DFT results

Formula, Symmetry, Method, Remark, Enthalpy of formation [eV/atom], experiment
Mn2SeTe, P2/m, PBE, -, -0.2, -
Al8Te2Se3S3, P3m1, PET-MAD-S 1.6+D3(BJ) (machine-learned potential), -, -0.8, -
Ru2N, I4_1/amd, PET-OMAD-S (machine-learned potential), -, 0.4, -
Al2Fe2ScO7, C2/c, PBE+U, -, -2.8, -
Zr3TiO8, P-43m, PBEsol, -, -3.5, -
AuGaSn, I4mm, PBEsol, -, -0.1, -
lithium hexafluoroarsenate(V), R-3, SevenNet-l3i5 (machine-learned potential), -, -2.4, -
TaNO, C2/m, SevenNet-l3i5 (machine-learned potential), -, -1.9, -
zirconium(IV) silicate, I-4m2, PBE, -, -2.9, ZrSiO4 (phase not stated): formation enthalpy = -2033.4 kJ/mol (298 K)
ScInCdO4, R3m, r2SCAN, doubtful: it includes the strain energy of another functional's geometry, -2.3, -
NbTaP2, Imm2, r2SCAN, doubtful: it includes the strain energy of another functional's geometry, -1.1, -
Al3GaN4, Cm, PET-MAD-S 1.6 (machine-learned potential), -, -1.4, -
InGaP2, P3m1, PBE, -, -0.3, -
Co2CuMo, P4/mmm, PBE, -, 0.2, -
Y2Sc5AlN8, C222, PET-OMat-S (machine-learned potential), -, -1.7, -
SnRuBa2O6, P4/mmm, PBE, doubtful: it includes the strain energy of another functional's geometry, -2.0, -